* polar o-phase (Pca21) ZrO₂ (111) film with 5 layers of metal ions and vacuum on both sides, polar axis along c, under -1.5% biaxial strain, clean surfaces: r2SCAN+rVV10 (remark: not checked against measurements) energy of the equally strained crystal that it was cut from relative to the bulk monoclinic (P21/c) phase without strain 53.5 meV per cation, vacuum level at the polarization's positive face minus that at its negative face -1.97 eV